compound  space group  system  functional  remark  result
monoclinic ZrO2  P21/c  B on O's site, on the 4e site with 3 Zr + 1 O neighbours at a mean 2.21 Å  r²SCAN  -  boron Bader net charge at a total defect charge of +5 2.40 e; boron Bader net charge at a total defect charge of +3 1.32 e; boron Bader net charge at a total defect charge of +1 0.32 e; boron Bader net charge at a total defect charge of 0 -0.35 e; boron Bader net charge at a total defect charge of -1 -0.65 e; boron Bader net charge at a total defect charge of -3 -1.71 e
the reaction [RuF5]2(g) + 11/2 SiH3N(CH3)2(g) → Ru2Si3(s) + 5/2 SiF4(g) + 11/2 CH3NCH2(g) + 11 H2(g)  -  -  optB88-vdW//rev-vdW-DF2  this method missed its lab check, putting depositions too far uphill  reaction energy (electronic) -14.53 eV; ΔG_rxn (200 °C, each gas at 1 bar) -22.96 eV; ΔG_rxn (300 °C, each gas at 1 bar) -24.44 eV; ΔG_rxn (400 °C, each gas at 1 bar) -25.94 eV
gaseous AlH(OH)2  -  name: hydridodihydroxoaluminium  ωB97M-V//ωB97X-D3(BJ)  not checked against measurements  vertical IP 11.70 eV
otherwise H-covered Si(001)-2×1  -  band of the Ge-Si stretch of SiH3 bonded to Ge (one mode per cell) at the reacting site after the step SiH3CH3(g) → SiH3* + CH3* (at neighbouring atoms of two dimers in one row (bare Ge and bare Ge)), 2.4 nm² cell  r²SCAN+rVV10  the product may have lower forms  average interatomic distance in the bonds that stretch 2.375 angstrom; bond-projected interatomic force constant in Cartesian coordinates 8.5 eV/Å²
substitutional chlorine impurity (Cl_O) in amorphous In-Ga-Zn-O of composition In:Ga:Zn = 2:1:1  -  in place of an O atom that was bonded to two Zn (1.99, 2.02 Å) and two In (2.15, 2.17 Å)  DD-PBE0  a learned potential made the glass; not checked against measurements; one site in one model; includes a lasting rearrangement of the glass  trap depth E_c − E_t (1+/1-) -0.01 eV
gaseous AlMe(hfac)⁻  -  singlet, anion of: (hexafluoroacetylacetonato)(methyl)aluminium  PBE0-D3(BJ)//ωB97X-D3(BJ)  a ground state's spin is unsure  singlet-to-triplet electronic energy change 0.01 eV
loss of a C atom from CCCCC* to the Ni/Si-terminated NiSi(111) surface, leaving CCCC* + C*  -  -  optB88-vdW//rev-vdW-DF2  not checked against measurements; the surface itself rearranges  ΔE_rxn (species adsorbed separately) -0.05 eV
Nb3B3C  Cmcm  structure optimized with r2SCAN, axes chosen so that b > a > c  PBEsol + Boltzmann transport with a constant mean free path  the same calculation in r2SCAN missed its lab check; so anisotropic that a polycrystal's value can lie far from the mean  effective carrier density derived from the magnitude of the averaged Hall coefficient at 295 K 1.89 ×10²² cm⁻³; Hall-effect mobility at 295 K per nm of carrier mean free path 1.99 cm²/(V s)
epsilon-Au3In  -  (001) surface on top, [100] current flow, single-crystal, purely diffuse surfaces, a the shorter of the a and b axes  r²SCAN + a Boltzmann size-effect model  not checked against measurements; its bulk resistivity comes from a calculation that missed its lab check  295 K resistivity of a 5 nm-thick film 16.6 μΩ-cm; 295 K resistivity of a 10 nm-thick film 13.0 μΩ-cm; 295 K resistivity of a 20 nm-thick film 11.0 μΩ-cm
amorphous TiO2 with 4.1 OH per nm²  -  reaction [C5H5N]H* + Hf(NMe2)4 → [C5H5N]Hf(NMe2)3* + HNMe2 (Hf(NMe2)4 = tetrakis(dimethylamido)hafnium) at a full inhibitor layer of pyridine (bound by pyridine + H* → C5H6N*; 1.4 per nm²), less one molecule per cell,, 1.46 nm² cell, gas at 10 Pa  transition-state theory on r²SCAN+rVV10  not checked against measurements; a higher saddle may lie on the way; from a constrained structure, not a true saddle; one patch of a glass that a learned potential made; with estimated vibrations  log10 of the prefactor of the reaction from the adsorbed state in s⁻¹ at 250 °C 13.1; log10 of the forward rate constant from the adsorbed state (s⁻¹) at 250 °C 0.6
gas-phase insertion reaction of SiF2 with Zn(CH3)2 giving Zn(SiF2CH3)(CH3)  -  -  transition-state theory with Eckart tunneling on PW6B95-D3(BJ)//ωB97X-D3(BJ)  the same calculation in ωB97M-V missed its lab check on rates; may be far slower at low pressure  log10(k_∞/cm³ molecule⁻¹ s⁻¹) at 100 °C -13.9; log10(k_∞/cm³ molecule⁻¹ s⁻¹) at 200 °C -13.9; log10(k_∞/cm³ molecule⁻¹ s⁻¹) at 300 °C -13.9; log10(k_∞/cm³ molecule⁻¹ s⁻¹) at 400 °C -13.9
Zr_Ni in NiAl(110) (Al/Ni-terminated, site depth 0.2 Å)  -  -  BEEF-vdW on rescaled rev-vdW-DF2 geometries  the same calculation in rev-vdW-DF2 missed its lab check on pure metals  E_sub (Zr from Zr(s), Ni to FM Ni(s)) 1.03 eV; ΔE_seg (this site minus the equivalent site at 4.2 Å depth) -1.39 eV